Calculated properties

Task: estimate the r2SCAN+rVV10 result for Y2NiZnSi2 (space group Pmm2, No. 25) (10 GPa).
Answer: near-Fermi-level density of states (DOS, window half-width ≈ 0.2 eV) 0.522 states/eV per atom

Task: estimate the PET-OMAD-S (machine-learned potential) result for HfTiN2O (space group I4mm, No. 107) (ε_biax = -0.8% in the (110) plane).
Answer: E_strained − E_unstrained 2.194 meV per atom and mean in-plane normal stress in the tension-positive convention -2.882 GPa

Q: What does PBEsol+D3 give for Cs2GeCl5Br (space group I4mm, No. 107) (+1.6% [110] uniaxial strain)?
A: The calculated band gap Eg is 1.2 eV.

Task: estimate the DFT (r2SCAN) result for LaCu (space group Cmcm, No. 63) (remark: without LO-TO splitting).
Answer: top zone-centre optical mode 152 1/cm

Q: What does SCAN+rVV10 give for PdRh2 (space group Immm, No. 71)?
A: The average volume per atom is 14 Å³/atom.

Q: What does r2SCAN+rVV10 give for HfNbPtS6 (space group P3m1) (on the lattice of HfTiPtS6)?
A: The near-Fermi-level density of states (DOS, window half-width ≈ 0.2 eV) is 0.268 states/eV per atom.

Task: estimate the DFT-PBEsol result for CdZn2Te3 (space group Cc, No. 9) (ε_biax = +1.5% in the (001) plane) (remark: doubtful).
Answer: εs 12

Q: What does AM05 give for Rb2ZnCl4 (space group I4/mmm)?
A: The electron band mass is 0.52 mₑ.

Q: What does hybrid DFT (HSE06) give for K3Sc2AlSb3H3 (space group R3) (on the lattice of Rb3Sc2AlSb3H3)?
A: The calculated band gap Eg is 2.2 eV.

Task: estimate the hybrid DFT (HSE06) result for rock-salt InN (space group Fm-3m) (-1.6% biaxial strain in the (110) plane).
Answer: wavenumber of the lowest-lying optical phonon at the Brillouin zone centre (negative if imaginary) 283.3 1/cm

Q: What does hybrid DFT (HSE06) give for AuCu4 (space group I4/m, No. 87)?
A: The formation energy from the elements is 0.0 eV per atom.

Task: estimate the DFT (r2SCAN) result for Mg2NiPd (space group Fm-3m, No. 225) (lattice parameters set to Mg2NiCu values).
Answer: magnetic moment per atom 0.1 μB per atom